| compound | case | theory | remark | result |
|---|---|---|---|---|
| (10-12) twin boundary in WC-type MoP | - | r2SCAN meta-GGA | not checked against measurements | W<sub>sep</sub> referenced to bulk-cut surfaces after relaxation 3.71 J m-2; single-crystal cleavage work parallel to the boundary planes 5.07 J m-2 |
| F interstitial in an amorphous In-Zn mixed oxide (In:Zn = 1:3 by moles of metal) | site where it relaxes to a fluoride ion in charge state -1, F coordinated to two Zn atoms at 1.96 and 2.05 Å, E<sub>F</sub> at the CBM, relative to ½F<sub>2</sub> | HISS | a learned potential made the glass; not checked against measurements; one site in one model | defect formation energy E^f[X^q] for q = -1 -3.31 eV |
| the gas-phase dissociative ionization e⁻ + ZrCl3(OEt) → ZrCl2(OEt) + Cl⁺ + 2 e⁻ | - | PBE0-D3(BJ)//ωB97X-D3(BJ) | not checked against measurements | thermodynamic threshold energy at 0 K 17.94 eV |
| Si(ads) on TaSi<sub>2</sub>(10-12) with Si termination | slab cell with a surface area of 1.53 nm² | optB88-vdW//rev-vdW-DF2 | not checked against measurements; the surface itself rearranges | adlayer formation energy per adsorbate at 11.8/nm², with gaseous SiH<sub>4</sub> and H<sub>2</sub> as reference states -0.06 eV |
| gas-phase reaction Te(OtBu)2 + H2O → Te(OH)(OtBu) + tBuOH | - | transition-state theory on r²SCAN-D4//ωB97M-V | not checked against measurements; the barrier from the reactants' complex may be much higher | log10(k<sub>obs</sub>/s⁻¹) under pseudo-first-order conditions, 100 Pa co-reactant, 200 °C -3.0; log10(k<sub>obs</sub>/s⁻¹) under pseudo-first-order conditions, 100 Pa co-reactant, 300 °C -2.0; log10(k<sub>obs</sub>/s⁻¹) under pseudo-first-order conditions, 100 Pa co-reactant, 400 °C -1.4 |
| a-InZnO (In:Zn = 5:1) | O atom (bonded to 3 In; 2.90 Å from the defect) at an O vacancy (charge +2; the missing O was bonded to 4 In; nearest metals In at 2.3 Å, In at 2.5 Å, In at 2.6 Å, In at 2.7 Å and Zn at 3.2 Å) | r2SCAN meta-GGA | such values missed their lab check; a learned potential made the glass | oxygen-17 quadrupolar coupling C_Q 6.46 MHz; η (EFG) 0.73 |
| a-Ta<sub>2</sub>O<sub>5</sub> slab with 4.7 surface OH per nm² | reaction pyridine → C5H5N(H)* (in which the surface's O-H bond parts, with what it took from the surface in brackets), lateral cell area 1.27 nm², under 10 Pa of gas | transition-state theory on rev-vdW-DF2//r²SCAN+rVV10 | this method missed its lab check on sticking probabilities; from a constrained structure, not a true saddle; one patch of a glass that a learned potential made; the slab has a lower form; with estimated vibrations | Arrhenius activation energy of the surface reaction starting from the adsorbed state at 250 °C 0.22 eV; log10(k/s⁻¹) from the adsorbed state at 250 °C 10.3; base-10 logarithm of the per-site forward rate in s⁻¹ at 250 °C, assuming no reverse reaction 4.4 |
| Nd-doped wurtzite AlN with Nd on 25% of cation sites | zero pressure, one Al<sub>36</sub>Nd<sub>12</sub>N<sub>48</sub> SQS, single-domain state | r²SCAN+rVV10 | - | clamped-ion piezoelectric coefficient e33 -0.62 C/m2; piezoelectric tensor component e33, internal-displacement contribution 2.01 C/m2; C33 at fixed internal atomic coordinates 380 GPa |
| amorphous InGaZnO_x (In/Ga/Zn molar ratio 2/3/1) | O atom (bonded to 3 Ga; 3.20 Å from the defect) at an O vacancy holding two H (charge +2; as one H on metal and a hydroxyl; the missing O was bonded to 1 In and 2 Ga; nearest metals Ga at 2.0 Å, In at 2.0 Å, Ga at 2.5 Å, Zn at 3.5 Å and Ga at 3.5 Å) | r2SCAN meta-GGA | not checked against measurements; a learned potential made the glass; without the cell's charged background, about 0.2 eV higher per unit of positive charge; with the core hole its sign may differ | O 1s XPS binding energy shift (initial-state approximation) referenced to the mean of all O sites in the defect-free film -0.08 eV; initial-state O 1s core-level shift (CLS) from the same atom's binding energy in the pristine structure 0.47 eV |
| process e⁻ + GeF(NH<sub>2</sub>) → GeF + NH<sub>2</sub>⁻ (dissociative attachment, gas phase) | - | B2GP-PLYP-D3(BJ)//ωB97X-D3(BJ) | not checked against measurements | thermodynamic threshold energy at 0 K 3.23 eV |
| single Al adatom on free-standing pristine graphene under 4% biaxial tensile strain | at its adsorption site | r²SCAN+rVV10 | - | Bader charge on the Al atom 0.83 e; shortest aluminum–carbon distance 2.57 angstrom |
| otherwise H-covered Si(001)-2×1, with its top layer of Ge | band of the symmetric B-H stretch of BH2 bonded to two Ge (one mode per cell) at the reacting site after the step B2H6(g) → BH3* + BH3(g) (at the two atoms of one dimer (bare Ge and bare Ge)), 2.4 nm² per periodic cell | DFT (PBEsol) | not checked against measurements; the product may have lower forms; rough, from few k-points | in-plane IR intensity per cell (x + y) 0.7 km/mol |
| TaHCp2(NH) adsorbed on N-terminated ε-TaN(10-11) | - | rev-vdW-DF2 | this method missed its lab check | formation energy referenced to solid Ta and gas-phase CH<sub>4</sub>, NH<sub>3</sub> and H<sub>2</sub> 6.77 eV |
| solid Zr(C17H33N2Si2)(Me) (C17H33N2Si2 has SMILES CC(C)(C)[N-][Si](C)(C)c1cc[c-]([Si](C)(C)[N-]C(C)(C)C)c1) | molecular crystal, space group P21/c, 4 formula units per primitive cell | r²SCAN+rVV10//rev-vdW-DF2 | the same calculation in rev-vdW-DF2 missed its lab check on differences between like compounds | electronic sublimation energy (no vibrational corrections) 125.1 kJ mol⁻¹; approximate solid-to-gas enthalpy change at 298 K (static energy change − 2RT) 120.1 kJ mol⁻¹ |
| the gas-phase dissociative ionization e⁻ + Si(NH2)(NMe2) → Si(NMe2)⁺ + NH2 + 2 e⁻ | - | B2GP-PLYP-D3(BJ)//ωB97X-D3(BJ) | not checked against measurements | thermodynamic threshold energy at 0 K 10.49 eV |
| Pbcn Hf<sub>0.5</sub>Zr<sub>0.5</sub>O<sub>2</sub> (110) slab in vacuum (3 cation layers) | Miller indices referred to a 5.0 × 5.7 × 5.2 Å cell, alternating Hf and Zr planes, clean surface | HSE06 on r²SCAN+rVV10 geometries | not checked against measurements | γ<sub>surf</sub> (mean of both faces) 1.4 J m-2; energy with respect to the bulk monoclinic (P21/c) phase 656.9 meV per cation; E<sub>rel</sub> of the parent crystal (reference: bulk monoclinic P21/c) 84.5 meV per cation; unsigned vacuum potential jump ΔV<sub>vac</sub> between opposite faces 0.00 eV |